Simulation summary

hybrid DFT (HSE06) predicts that ericlaxmanite (Cu4O9As2) has a calculated smallest direct band-gap energy E_g,dir of 3.78 eV.
r2SCAN+rVV10 gives OsO4 in C2/c a calculated smallest direct band-gap energy E_g,dir of 3.69 eV and a calculated band-gap energy (incl. SOC) of 3.60 eV.
hybrid DFT (HSE06) gives CeP2Se6 in P42/m a calculated smallest direct band-gap energy E_g,dir of 1.41 eV and a calculated band-gap energy (incl. SOC) of 1.32 eV.
hybrid DFT (HSE06) gives CeAgK2Cl8 in #2 a calculated smallest direct band-gap energy E_g,dir of 1.66 eV.
hybrid DFT (HSE06) predicts that Sb3SeBr7 in #156 has a calculated smallest direct band-gap energy E_g,dir of 2.56 eV, a calculated band-gap energy (incl. SOC) of 2.19 eV and a calculated minimum direct band gap with spin-orbit coupling of 2.42 eV.
hybrid DFT (HSE06) gives Sn2Ti3Mn3O16 in #8 a calculated smallest direct band-gap energy E_g,dir of 3.46 eV and a calculated band-gap energy (incl. SOC) of 3.37 eV.
hybrid DFT (HSE06) predicts that Cs2KMnC6N6 in #14 has a calculated smallest direct band-gap energy E_g,dir of 2.66 eV.
r2SCAN+U gives K3NiCO7P in #59 a calculated smallest direct band-gap energy E_g,dir of 4.36 eV.
hybrid DFT (HSE06) gives Mn9P8O32 in #2 a calculated smallest direct band-gap energy E_g,dir of 0.55 eV.
hybrid DFT (HSE06) predicts that Li2RaGeS4 in I-42m has a calculated smallest direct band-gap energy E_g,dir of 3.36 eV, a calculated band-gap energy (incl. SOC) of 3.36 eV and a calculated minimum direct band gap with spin-orbit coupling of 3.36 eV.
DFT (r2SCAN) predicts that K2GeO6H6 in #148 has a calculated smallest direct band-gap energy E_g,dir of 5.07 eV.
hybrid DFT (HSE06) predicts that vanadium(IV) oxide in #12 has a calculated smallest direct band-gap energy E_g,dir of 2.61 eV.